Calculated properties

Compound, System, Method, Work function Φ [eV]
MnNi3Ga, "(110) film, about 8 Å thick (on the ordered crystal's own axes), with Pd for the outermost Ni", DFT (PBEsol), 4.63